C₁₂H₈CoN₁₀ in C2/m was studied in HSE06, where its theoretical band gap equals 3.04 eV.
Fr2AgF8 in I4/mmm was studied in HSE06, where its theoretical band gap equals 2.36 eV.
arsenolite (arsenious oxide) was studied in HSE06, where its theoretical band gap equals 5.40 eV. Measurements on it find a band gap of 4.0 eV (senarmontite type).
Within HSE06, Er(SeO3)Cl in Pnma (remark: 4f levels left out) is found to have a theoretical band gap of 6.02 eV.
Within r2SCAN, Cr₃Mo₄ in I4/mmm is found to have a theoretical band gap of 0.00 eV.
Within HSE06, C₉H₄Cl₃IO in P1̄ is found to have a theoretical band gap of 4.36 eV.
Within HSE06, MoCeBO₆ in P2₁/c is found to have a theoretical band gap of 3.05 eV.
Within HSE06, Mn₆O₁₁F in Amm2 is found to have a theoretical band gap of 0.00 eV.
Within HSE06, MoTlO₂F₃ in Imma is found to have a theoretical band gap of 4.34 eV.
Within r2SCAN+U, ZnCoPu2O8 in Cmmm is found to have a theoretical band gap of 0.92 eV.
RhCo₃Ca₆O₁₂ in P1̄ was studied in HSE06, where its theoretical band gap equals 0.88 eV.
Y2ZrS5 in Pnma was studied in HSE06, where its theoretical band gap equals 2.06 eV.
Within HSE06, Cs2AmF6 in P-3m1 is found to have a theoretical band gap of 3.44 eV.
Within HSE06, IrCdRbCl₆ in P312 is found to have a theoretical band gap of 3.84 eV.
Within HSE06, La₂SiO₄CN₂ in P2₁/c is found to have a theoretical band gap of 5.52 eV.
Ni₂TeO₆ in P4₂/mnm was studied in HSE06, where its theoretical band gap equals 0.68 eV.